Computed values

Formula; Symmetry; observed; Theory; Result
cubic K2LiAlF6; Fm-3m; K2LiAlF6 (high-temperature form, P3m1): density = 2.996 g/cm³ (single crystal, directly measured density); r2SCAN meta-GGA; "ρ_calc 3.15 g/cc; formation energy ΔEcp relative to the most competing phases -34 meV atom⁻¹; atomisation energy per atom 4.71 eV per atom"
AgPbMgF7; Pnma, orthorhombic; -; r2SCAN meta-GGA; magnetic moment 0.00 μB per atom